First-principles data

MACE-MPA-0 (machine-learned potential) predicts that CaGa2Pd2Sr in P-3m1, #164 has a shear modulus (Hill average) of 19.21 GPa, a Young's modulus (Hill average) of 50.76 GPa, an elastic constant C11 of 96.57 GPa, an elastic constant C12 of 56.44 GPa, an elastic constant C13 of 35.57 GPa and an elastic constant C33 of 40.83 GPa.
HSE06 predicts that CdGe2Ir2 in I4/mmm, #139 has an energy of formation of -0.2 eV per atom.
MN15-L gives Al4Cu4Mo3V in I4mm, #107 (pressurized to 16 GPa) a calculated band gap of 0.0 eV.
HSE06 predicts that CGaNbTi in P-3m1, #164 has an energy of formation of -0.8 eV per atom.
PBEsol predicts that wurtzite gallium nitride in P6_3mc, #186 (strained +1.5% in shear between [0001] and [1-100]) has a lowest optical phonon at the zone centre (negative if imaginary) of 137.8 cm⁻¹, a mean lattice thermal conductivity at 300 K of 216.2 W/(m K), a lattice thermal conductivity across the c axis at 300 K of 218.4 W/(m K), a lattice thermal conductivity along the c axis at 300 K of 211.9 W/(m K) and a mean lattice thermal conductivity at 300 K with a single isotope of each element of 294.1 W/(m K). As measured, GaN (P63mc) has a thermal conductivity of 2 W/(cm K) (single crystal, 1e+18 carriers per cm³, in the basal plane, 298 K, n-type, laser flash) and a thermal conductivity of 2 W/(cm K) (single crystal, 1e+18 carriers per cm³, along c, 298 K, n-type, laser flash). As measured, unstrained GaN (hexagonal, P63mc) has a thermal conductivity of 210 W/(m K).
PET-OMAD-S+D3(BJ) (machine-learned potential) gives In2N3Sc in Cmc2_1, #36 (remark: without LO-TO splitting) a top optical phonon of 636 cm⁻¹.
PET-MAD-S 1.6 (machine-learned potential) gives AlAsGa5Sb5 in P3m1, #156 a volume of 28 Å³ per atom.
HSEsol+SOC gives LiTe2Y in I4_1/amd, #141 (remark: without LO-TO splitting) a top optical phonon of 169 cm⁻¹.
PBEsol predicts that L12 Ni3Pd has a bulk modulus of 219 GPa.
PET-MAD-S 1.6 (machine-learned potential) gives SSc2Se2 in C2/m, #12 (remark: without LO-TO splitting) a top optical phonon of 324 cm⁻¹.
HSE06 gives La3S6Y in P3m1, #156 (under biaxial strain of -1.5% in the (11-20) plane, other dimensions fixed) a calculated band gap of 3.0 eV.
r²SCAN gives Sr2PdIn3 in Cm a volume of 28 Å³ per atom.
PET-OMat-S (machine-learned potential) gives SSeSn4Te2 in R3m, #160 (remark: without LO-TO splitting) a top optical phonon of 191 cm⁻¹.
PBEsol gives NiSiZr in I4/mmm, #139 (remark: without LO-TO splitting) a top optical phonon of 387 cm⁻¹.
PBEsol predicts that BeHg2Se2Te in Cmc2_1, #36 has a volume of 26 Å³ per atom.
r²SCAN gives Cu2HfSe5Sr2 in C2/m, #12 a shear modulus (Hill average) of 26.82 GPa, a Young's modulus (Hill average) of 68.68 GPa, a Poisson's ratio (Hill average) of 0.280, a longitudinal speed of sound in a polycrystal of 3.761 km/s and a transverse speed of sound in a polycrystal of 2.078 km/s.
N12 gives Al5As3In2Sb4 in R3m, #160 a calculated smallest direct gap of 0.357 eV.
r²SCAN+rVV10 gives ordered Hf0.5Zr0.5S2 in C2/c, #15 a volume of 23 Å³ per atom.
PET-OMAD-S (machine-learned potential) predicts that calcium thioaluminate in I422, #97 (remark: without LO-TO splitting) has a top optical phonon of 501 cm⁻¹.
HSE06 gives In2GaAl2N5 in R3m (+2% uniaxial strain along [1-100]) a calculated band gap of 1.9 eV.
DD-r²SCANH+SOC predicts that Mg3ZnGe2O8 in R-3m (on the lattice of Mg3ZnSi2O8) has a calculated band gap of 6.6 eV.
LDA gives O4SnZr in Cmmm, #65 (pressurized to 4 GPa) a volume of 12 Å³ per atom.
r²SCAN+rVV10 predicts that InLuO8V2 in I-4m2, #119 has a hole mass (harmonic mean over directions) of 5.534 m_e.
r²SCAN predicts that CsK4CuO2Se in P4/mmm (+1.5% uniaxial strain along [001], other dimensions held) has an energy relative to the unstrained cell of 1.199 meV/atom and a uniaxial stress, positive in tension of 0.852 GPa.
revTPSS gives CaRu2Sb2 in I4/mmm a density of states within about 0.2 eV of the Fermi level of 0.366 states/eV per atom.
HSE06 gives Ga2LaMgNi2 in P-3m1, #164 (pressurized to 9 GPa) a volume of 17 Å³ per atom.
PBEsol predicts that RbAgSe in P63/mmc (remark: doubtful: the gap is so narrow that the bands may be inverted) has a hole mass (harmonic mean over directions) of 0.088 m_e.
r²SCAN gives dimanganese boride in I4/mcm, #140 (in the Co2B lattice) (remark: without LO-TO splitting) a top optical phonon of 644 cm⁻¹.
AM05 gives W2MoGeC4 in P3m1 a calculated band gap of 0.0 eV.
r²SCAN predicts that TiVW6 in P4/mmm has a resistivity at 300 K of 5 μΩ cm.
LDA gives B2Pd3 in R-3c, #167 a density of states within about 0.2 eV of the Fermi level of 0.169 states/eV per atom.
optB86b-vdW gives zinc-blende cadmium selenide in F-43m, #216 (uniaxial [110] strain of -1.5%) a lowest optical phonon at the zone centre (negative if imaginary) of 163.2 cm⁻¹.